DFT results

1. 2×2 Ga adatom structure of clean GaN(0001), neutral Ge atom on Ga's site, 1.05 nm² simulation cell: rev-vdW-DF2//r2SCAN+rVV10 (remark: r2SCAN+rVV10 missed its lab check; its electronic state is in doubt; the polar slab has an unscreened field) segregation energy from the fifth atomic layer to the top atomic layer (a site that bears an adatom) (negative if favourable) -1.05 eV
2. 2×2 Ga adatom structure of clean GaN(0001), neutral Sn atom on Ga's site, 1.05 nm² simulation cell: rev-vdW-DF2//r2SCAN+rVV10 (remark: r2SCAN+rVV10 missed its lab check; its electronic state is in doubt; the polar slab has an unscreened field) segregation energy from the fifth atomic layer to the top atomic layer (a site that bears an adatom) (negative if favourable) -1.91 eV
3. clean GaN(0001)-2×2 with Ga adatoms, neutral Be atom on Ga's site, 1.05 nm² cell: RPBE//r2SCAN+rVV10 (remark: r2SCAN+rVV10 missed its lab check; includes a rearrangement of the surface; the polar slab has an unscreened field) segregation energy from the fifth atomic layer to the top atomic layer (a site that bears an adatom) (negative if favourable) -0.86 eV